Simulation summary

At the r2SCAN level, orthorhombic BiBaO2Cl(0 1 0) in Cmcm, No. 63 (terminated by Cl over Ba, from the bulk band edges) shows an ionization potential (IP) of 6.07 eV.

According to r²SCAN with HSE06 band edges, an aluminum vacancy defect (Vac_Al) in orthorhombic Al4GaP5 in Imm2, No. 44 (4d (0, 0.4, 0), growth limit minimizing the defect's ΔH_f) (remark: further charges may be stable) has a formation energy at the VBM for charge state -3 of 8.08 eV.

At the r²SCAN+rVV10 with HSE06 band edges level, antisite magnesium on the arsenic sublattice (Mg_As) in trigonal MgRbAsI6 in P312, No. 149 (host decomposition products as atomic reservoirs) (remark: further charges may be stable) shows a defect formation energy at mid-gap of 0.12 eV.

According to r²SCAN with HSE06 band edges, fluorine on the selenium site (F_Se) in monoclinic CdAg2SiSe2S2 in C2, No. 5 (in the growth regime where the defect forms most readily) has a defect formation energy at mid-gap of 1.03 eV.